Calculated properties

In$_{4}$As$_{3}$S (I$\bar{4}$2m) / r2SCAN+rVV10 / band centre from the Fermi level (filled shells, As 4p) -4.08 eV / electrons per atom (filled shells, S 3p) 4.6 / band centre from the Fermi level (filled shells, S 3p) -5.16 eV
Ag$_{2}$GeSbS$_{4}$ (Pmn2$_{1}$) / DFT-r2SCAN / band centre from the Fermi level (filled shells, Sb 5s) -9.07 eV / electrons per atom (filled shells, Sb 5p) 2.6 / band centre from the Fermi level (filled shells, Sb 5p) -3.83 eV / electrons per atom (filled shells, S 3p) 4.7 / band centre from the Fermi level (filled shells, S 3p) -4.25 eV
La$_{2}$SnAs (Cmcm) / r2SCAN+rVV10 / band centre from the Fermi level (filled shells, Sn 5p) -2.07 eV / electrons per atom (filled shells, As 4s) 1.5 / band centre from the Fermi level (filled shells, As 4s) -10.14 eV / electrons per atom (filled shells, As 4p) 3.8 / band centre from the Fermi level (filled shells, As 4p) -2.18 eV
Y$_{4}$Sb$_{2}$AsTe (P2/m) / r2SCAN+rVV10 / band centre from the Fermi level (filled shells, Te 5p) -4.39 eV
La6Bi3SbSe2 (C2/m) / r2SCAN+rVV10 / band centre from the Fermi level (filled shells, Bi 6p) -2.23 eV / electrons per atom (filled shells, Sb 5s) 1.5 / band centre from the Fermi level (filled shells, Sb 5s) -9.28 eV / electrons per atom (filled shells, Sb 5p) 3.7 / band centre from the Fermi level (filled shells, Sb 5p) -2.51 eV / electrons per atom (filled shells, Se 4p) 4.6
La4GeBiTe2 (P2/m) / r2SCAN+rVV10 / band centre from the Fermi level (filled shells, Te 5s) -11.87 eV / electrons per atom (filled shells, Te 5p) 4.5 / band centre from the Fermi level (filled shells, Te 5p) -3.64 eV
HgInCl (I4/mmm) / r2SCAN+rVV10 / band centre from the Fermi level (filled shells, Cl 3p) -4.67 eV
Y$_{6}$Te$_{5}$Se (C2/m) / r2SCAN+rVV10 / band centre from the Fermi level (filled shells, Se 4p) -5.48 eV
Y4CAs (C2/c) / r2SCAN+rVV10 / band centre from the Fermi level (filled shells, As 4p) -2.93 eV
Y$_{6}$SbAs$_{3}$P$_{2}$ (C2/m) / DFT-r2SCAN / band centre from the Fermi level (filled shells, As 4s) -10.39 eV / electrons per atom (filled shells, As 4p) 4.0 / band centre from the Fermi level (filled shells, As 4p) -2.28 eV / electrons per atom (filled shells, P 3p) 4.0 / band centre from the Fermi level (filled shells, P 3p) -2.37 eV
Ac4AlTe3 (Pm-3m) / r2SCAN+rVV10 / band centre from the Fermi level (filled shells, Te 5s) -12.11 eV / electrons per atom (filled shells, Te 5p) 4.3 / band centre from the Fermi level (filled shells, Te 5p) -3.92 eV
Y5As4S (I4/m) / DFT-r2SCAN / band centre from the Fermi level (filled shells, S 3p) -4.86 eV
YMnCoP$_{2}$ (I$\bar{4}$m2) / DFT-r2SCAN / band centre from the Fermi level (filled shells, P 3p) -5.15 eV
Cu$_{3}$AsSe$_{4}$ (P$\bar{4}$3m) / DFT-r2SCAN / band centre from the Fermi level (filled shells, Se 4p) -3.74 eV
La$_{6}$Ge$_{2}$AsTe$_{3}$ (C2/m) / r2SCAN+rVV10 / band centre from the Fermi level (filled shells, Te 5s) -11.70 eV / electrons per atom (filled shells, Te 5p) 4.5 / band centre from the Fermi level (filled shells, Te 5p) -3.44 eV
CrGeSe4 (C2/m) / r2SCAN+rVV10 / band centre from the Fermi level (filled shells, Se 4p) -2.49 eV